{"compound": "H/Si(001)-(2×1)", "system": "reaction Si3H8(g) + H* → Si2H5* + SiH4(g) (exchange with a surface group; the molecule's Si atom gives one of its own H atoms to the leaving group, and takes the surface's) at a surface Si atom, surface cell area 2.36 nm²", "method": "r²SCAN+rVV10", "remark": "not checked against measurements", "reactant adsorption energy (negative if bound) [eV]": -0.42, "E(separated products) − E(separated reactants) [eV]": -0.36, "reaction energy ΔE, separated reactants → adsorbed products (before desorption) [eV]": -0.52, "desorption energy E_des (gaseous product) [eV]": 0.16}
{"compound": "α-cristobalite SiO2(101) with 4.9 single silanols per nm²", "system": "reaction O-H* + VOCl3 → O-VOCl2* + HCl (first ligand exchange), 1.63 nm² cell", "method": "HSE06-D3(BJ)//r²SCAN+rVV10", "remark": "not checked against measurements", "reactant adsorption energy (negative if bound) [eV]": -0.56, "E(separated products) − E(separated reactants) [eV]": -0.18, "reaction energy ΔE, separated reactants → separated products, at the most favorable site found [eV]": -0.31, "reaction energy ΔE, separated reactants → adsorbed products (before desorption) [eV]": -0.66, "desorption energy E_des (gaseous product) [eV]": 0.48}
{"compound": "H/Si(110) surface, H-covered everywhere but the reaction site", "system": "reaction SiH3CH3(g) → SiH2CH3* + H* (dissociative adsorption; SiH2CH3 goes to the Ge atom and H to the Si atom) at two bonded surface atoms (bare Si and bare Ge), surface cell area 1.25 nm²", "method": "RPBE//r²SCAN+rVV10", "remark": "not checked against measurements", "reactant adsorption energy (negative if bound) [eV]": 0.14, "overall reaction energy, from the separated reactants to the product [eV]": -1.26}
{"compound": "OH/4H-SiC(0001) (1 OH per surface Si site)", "system": "etch step (*C)3Si(OH) + HF(g) → (*C)3SiF + H2O(g) (HF replacing OH), 0.98 nm² supercell", "method": "r²SCAN+rVV10", "remark": "not checked against measurements; on the hexagonally stacked one of this polytype's two terraces", "E_ads of the reactant (negative if bound) [eV]": -0.54, "net energy change from isolated reactants to isolated products [eV]": -0.16, "energy of the adsorbed products relative to the separated reactants [eV]": -0.65, "desorption energy E_des of the volatile product [eV]": 0.49}
{"compound": "hydrogen-covered Si(001)-(2×1) surface, apart from the reaction site, with one arsenic atom directly underneath that site", "system": "reaction SiHCl3(g) → SiHCl2* + Cl* (dissociative adsorption) at the two atoms of one dimer (bare Si and bare Si), surface cell area 2.36 nm²", "method": "r²SCAN+rVV10", "remark": "not checked against measurements", "reactant adsorption energy (negative if bound) [eV]": -0.38, "overall reaction energy, from the separated reactants to the product [eV]": -1.58}
{"compound": "H-covered Ge(110)", "system": "reaction GeH2(g) + H* → GeH3* (insertion in a surface bond) at a surface Ge atom, 1.36 nm² cell", "method": "ωB97M-V//r²SCAN+rVV10", "remark": "not checked against measurements", "reactant adsorption energy (negative if bound) [eV]": -0.69, "overall reaction energy, from the separated reactants to the product [eV]": -2.10}
{"compound": "bare (-111) surface of monoclinic HfO₂", "system": "etch step CH3Cl(g) → CH3 (on 1 O) + Cl (on 1 Hf) (CH3Cl breaking its C-Cl bond), surface unit cell of 1.31 nm²", "method": "rev-vdW-DF2//r²SCAN+rVV10", "remark": "not checked against measurements", "reactant adsorption energy before reaction (negative means binding) [eV]": -0.66, "reaction energy ΔEr from the isolated reactants to the product [eV]": -1.64}
{"compound": "amorphous Al₂O₃ with no adsorbates or capping groups", "system": "etch step HCl(g) → Cl (on 1 Al) + H (on 1 O) (HCl splitting its H-Cl bond, starting over Al and O), 1.11 nm² supercell", "method": "RPBE//r²SCAN+rVV10", "remark": "not checked against measurements; one patch of a glass that a learned potential made", "E_ads of the reactant (negative if bound) [eV]": 0.02, "energy of the product state with respect to the non-interacting reactants [eV]": -1.88}
{"compound": "β-Si3N4(0001) with 6.0 NH2 and 6.0 NH per nm²", "system": "reaction N-Ta(NMe2)4* + NH3 → N-Ta(NH2)(NMe2)3* + HNMe2 (co-reactant's ligand exchange; following N-H* + Ta(NMe2)5 → N-Ta(NMe2)4* + HNMe2; the grafted Ta is bonded to one NH of the surface), 1.50 nm² cell", "method": "rev-vdW-DF2//r²SCAN+rVV10", "remark": "not checked against measurements", "reactant adsorption energy (negative if bound) [eV]": -0.28, "E(separated products) − E(separated reactants) [eV]": -0.09, "reaction energy ΔE, separated reactants → separated products, at the most favorable site found [eV]": -0.19, "reaction energy ΔE, separated reactants → adsorbed products (before desorption) [eV]": -0.13, "desorption energy E_des (gaseous product) [eV]": 0.04}